Computed values

compound	case	theory	remark	result
H-terminated Si(111)	reaction H* + H* → H2(g) (recombinative desorption) at two neighbouring top atoms (Ge-H and Ge-H), periodic surface cell, 1.15 nm²	rev-vdW-DF2//r²SCAN+rVV10	not checked against measurements	net reaction energy to the desorbed, separated products 1.66 eV; surface reaction energy excluding product desorption 1.60 eV; desorption energy of the volatile product 0.07 eV
reaction Rh(acac)(cod)* → Rh(cod)* + acac* on Rh(111)	acac: acetylacetonate, cod: 1,5-cyclooctadiene	RPBE//rev-vdW-DF2	this method puts whole depositions too far uphill	reaction energy relative to isolated adsorbed species, without coadsorbate interactions -0.37 eV
reaction Hacac* → acac* + H* on Sc/Si-terminated ScSi(010) (axes c < a < b)	Hacac: acetylacetone (enol), acac: acetylacetonate	r²SCAN+rVV10//rev-vdW-DF2	not checked against measurements; the program warned about an electronic state	reaction energy relative to isolated adsorbed species, without coadsorbate interactions -0.79 eV
W (110), bare	reaction Hf(NO3)4 → HfN4O12* (with its ring open) at a full inhibitor layer of acetylacetone (enol) (bound by Hacac → C5H7O2* + ½ H2; 2.7 per nm²), less one molecule per cell,, simulation cell cross-section 1.48 nm²	optB88-vdW//r²SCAN+rVV10	not checked against measurements; its electronic state is in doubt; other bonds change too	final-state energy with products adsorbed, relative to reactants at infinite separation -17.00 eV
clean p(2×2)-reconstructed Si(100) surface with asymmetric dimers	reaction SiH3Me → SiCH5* + H* (SiH3Me = methylsilane), simulation cell cross-section 1.18 nm²	HSE06-D3(BJ)//r²SCAN+rVV10	not checked against measurements	final-state energy with products adsorbed, relative to reactants at infinite separation -2.16 eV
a-HfO<sub>2</sub> slab with 6.7 surface OH per nm²	reaction Ru(tmm)(CO)3 → Ru(tmm)(CO)2* + CO (Ru(tmm)(CO)3 = tricarbonyl(trimethylenemethane)ruthenium) at a full inhibitor layer of (dimethylamino)trimethylsilane (bound by SiMe3(NMe2) + H* → SiC3H9* + C2H7N; 2.5 per nm²), simulation cell cross-section 1.19 nm²	r²SCAN+rVV10	not checked against measurements; one patch of a glass that a learned potential made	final-state energy with products adsorbed, relative to reactants at infinite separation 1.69 eV
conversion of Al(CH<sub>3</sub>CH(CH<sub>2</sub>)CH<sub>3</sub>)2* and RhF<sub>6</sub>* into Al(CH<sub>3</sub>CH(CH<sub>2</sub>)CH<sub>3</sub>)2F* and RhF<sub>5</sub>* on aluminum/rhodium-terminated RhAl(110)	-	optB88-vdW//rev-vdW-DF2	this method puts whole depositions too far uphill	reaction energy relative to isolated adsorbed species, without coadsorbate interactions -4.08 eV
otherwise Cl-passivated Ge(001)-2×1 surface	reaction GeH4(g) → GeH3* + H* (dissociative adsorption) at the two atoms of one dimer (bare Ge and bare Ge), periodic surface cell, 2.56 nm²	r²SCAN+rVV10	not checked against measurements; other bonds change too; the product isn't quite the equation's	E<sub>rxn</sub> (product vs. separated reactants) -0.21 eV
the reaction SiBr2I2* → SiBrI2* + Br* on Si-terminated NbSi2(10-12)	-	rev-vdW-DF2	not checked against measurements	reaction energy relative to isolated adsorbed species, without coadsorbate interactions -1.57 eV
the reaction Zn(C2H5)2F* + MoOF3* → MoO(C2H5)F3* + Zn(C2H5)F* on Mo(110)	-	rev-vdW-DF2	this method puts whole depositions too far uphill; a bond is so stretched that an adsorbate may be little more than its pieces	reaction energy relative to isolated adsorbed species, without coadsorbate interactions 0.00 eV
the reaction CH2CHCH2* → CH2CHCH* + H* on Co/Si-terminated CoSi(100) precovered with 13.7 Si per nm²	1.17 nm² cell	optB88-vdW//rev-vdW-DF2	not checked against measurements; the surface itself rearranges; the layer rearranges into a higher form than its reference, and a lower one may exist	reaction energy relative to isolated adsorbed species, without coadsorbate interactions 0.03 eV
the reaction SiBrCl3* → SiCl3* + Br* on Si/Ti-terminated C54-TiSi2(131) (axes a < b < c)	-	RPBE//rev-vdW-DF2	not checked against measurements	reaction energy relative to isolated adsorbed species, without coadsorbate interactions -2.26 eV
H loss from HN(CH<sub>3</sub>)<sub>2</sub>* to give N(CH<sub>3</sub>)<sub>2</sub>* and H* on the Si-terminated (10-11) facet of hexagonal-phase MoSi<sub>2</sub>	-	optB88-vdW//rev-vdW-DF2	not checked against measurements	reaction energy relative to isolated adsorbed species, without coadsorbate interactions -0.25 eV
SiHCl<sub>3</sub>* → SiHCl<sub>2</sub>* + Cl* step on the Si-terminated RhSi(011) slab (MnP prototype, axes b < a < c)	-	r²SCAN+rVV10//rev-vdW-DF2	not checked against measurements	reaction energy relative to isolated adsorbed species, without coadsorbate interactions -1.59 eV
chlorine-covered rutile TiO<sub>2</sub>(110) with 2.6 on-top and 2.6 bridge-site Cl atoms per nm²	etch step *TiCl + *O + HF(g) + HF(g) → *TiCl-F + *O-H + HF(g) (HF splitting its H-F bond over TiCl and O, with a second HF as the proton's relay), 1.15 nm^2 surface supercell	RPBE//r²SCAN+rVV10	not checked against measurements; includes the strain of a crowded layer; other bonds change too; sensitive to the slab's thickness; the product isn't quite the equation's	ΔE<sub>r</sub> from isolated reactants to desorbed products -0.44 eV; reaction energy to the adsorbed products, referenced to the separated reactants, excluding desorption -0.73 eV; energy to desorb the gaseous product 0.29 eV
reaction Al(dmap)Cl2* → AlCl2* + dmap* on Al-terminated θ-CuAl2(001)	dmap: 1-dimethylamino-2-propoxide	optB88-vdW//rev-vdW-DF2	this method puts whole depositions too far uphill	reaction energy relative to isolated adsorbed species, without coadsorbate interactions 0.26 eV
otherwise H-passivated 4H-SiC(0001) surface with bilayer-high steps	reaction SiCl2(g) → SiCl2* (addition to dangling bonds; the Si atom bridges the two sites) at an atom of a step's edge and the lower terrace's nearest (bare C and bare Si), periodic surface cell, 2.62 nm²	r²SCAN+rVV10	not checked against measurements	E<sub>rxn</sub> (product vs. separated reactants) -3.94 eV
splitting of CoH(PF<sub>2</sub>)(PF<sub>3</sub>)* into CoH(PF<sub>2</sub>)* + PF<sub>3</sub>* on the mixed aluminum/cobalt-terminated CoAl(110) surface	-	RPBE//rev-vdW-DF2	this method puts whole depositions too far uphill	reaction energy relative to isolated adsorbed species, without coadsorbate interactions 0.02 eV
reaction Mo((CH3)3CNH)(NH)* + H* → Mo(NH)* + (CH3)3CNH2* on Mo/N-terminated β-Mo2N(001)	-	RPBE//rev-vdW-DF2	this method puts whole depositions too far uphill; the program warned about an electronic state	reaction energy relative to isolated adsorbed species, without coadsorbate interactions 1.03 eV
RuCl(CO)* → RuCl* + CO* step on ruthenium/silicon-terminated CsCl-type RuSi(110)	-	optB88-vdW//rev-vdW-DF2	this method puts whole depositions too far uphill	reaction energy relative to isolated adsorbed species, without coadsorbate interactions 0.24 eV
the reaction HF* → F* + H* on Ru(0001) precovered with 9.8 O per nm²	1.02 nm² cell	RPBE//rev-vdW-DF2	not checked against measurements	reaction energy relative to isolated adsorbed species, without coadsorbate interactions 0.27 eV
the reaction Al(N(CH3)2)2(Cp)* → Al(N(CH3)2)(Cp)* + N(CH3)2* on Al-terminated γ-TiAl(110)	-	optB88-vdW//rev-vdW-DF2	this method puts whole depositions too far uphill	reaction energy relative to isolated adsorbed species, without coadsorbate interactions -0.29 eV
a-InGaZnO<sub>4</sub> slab with 6.9 surface OH per nm²	reaction HfCl4 → HfCl3* + Cl* at a full inhibitor layer of aniline (bound by aniline + OH* → C6H6N* + H2O; 4.3 per nm²), less one molecule per cell,, simulation cell cross-section 1.16 nm²	rev-vdW-DF2//r²SCAN+rVV10	not checked against measurements; one patch of a glass that a learned potential made; the slab has a lower form	final-state energy with products adsorbed, relative to reactants at infinite separation -0.87 eV
Co (0001), bare	reaction MoO2Cl2 → MoOCl2* + O* at a full inhibitor layer of ethanol (bound by EtOH → C2H5O* + ½ H2; 5.4 per nm²), less one molecule per cell,, simulation cell cross-section 1.47 nm²	optB88-vdW//r²SCAN+rVV10	not checked against measurements; its electronic state is in doubt; the reference layer relaxed to a lower form	final-state energy with products adsorbed, relative to reactants at infinite separation -0.82 eV